First-principles data

Task: estimate the PET-OMAD-S (machine-learned potential) result for PbCdSe2 (Cm).
Answer: lowest optical phonon frequency at Γ (imaginary shown as negative) 37.97 1/cm

Task: estimate the PBEsol result for Sr2ZrSnO6 (Fm-3m).
Answer: lowest optical phonon frequency at Γ (imaginary shown as negative) -168.9 1/cm

Task: estimate the MACE-MPA-0 (machine-learned potential) result for SnSiS4 (F-43m).
Answer: lowest optical phonon frequency at Γ (imaginary shown as negative) -134.6 1/cm

Task: estimate the SevenNet-0+D3(BJ) (machine-learned potential) result for AgLaO2 (R-3m).
Answer: lowest optical phonon frequency at Γ (imaginary shown as negative) 59.82 1/cm

Q: What does vdW-DF-cx give for TiS2 (P-3m1)?
A: The lowest optical phonon frequency at Γ (imaginary shown as negative) is 152.0 1/cm.

Task: estimate the PBE result for trigonal barium silicide.
Answer: lowest optical phonon frequency at Γ (imaginary shown as negative) 136.1 1/cm

Task: estimate the MACE-MPA-0 (machine-learned potential) result for BaCaYAsO6 (F-43m).
Answer: lowest optical phonon frequency at Γ (imaginary shown as negative) -139.9 1/cm

Task: estimate the PET-OMat-S (machine-learned potential) result for AuAg5Cl6 (R3).
Answer: lowest optical phonon frequency at Γ (imaginary shown as negative) -45.77 1/cm

Q: What does PET-OMAD-S (machine-learned potential) give for Hf4Ta2CN5 (P-3m1)?
A: The lowest optical phonon frequency at Γ (imaginary shown as negative) is 55.19 1/cm.

Q: What does PBE give for tetragonal BaTiO3 (P4mm)?
A: The lowest optical phonon frequency at Γ (imaginary shown as negative) is -132.0 1/cm, the ε∞ (isotropic average) is 5.825, the n∞ (orientational average) is 2.413 and the birefringence Δn (ne − no) is -0.223.
Measurements on BaTiO3 (P4mm) find an electronic permittivity of 5.8 (square of refractive index), a refractive index of 2.365 (at 546 nm) and a size of the birefringence of 0.07 (single crystal).

Q: What does MACE-MPA-0 (machine-learned potential) give for In3P2As (Cm)?
A: The lowest optical phonon frequency at Γ (imaginary shown as negative) is 51.93 1/cm.

Task: estimate the PBEsol result for B2 AuZn (Pm-3m) (+1% isotropic strain within the (001) plane).
Answer: lowest optical phonon frequency at Γ (imaginary shown as negative) 138.7 1/cm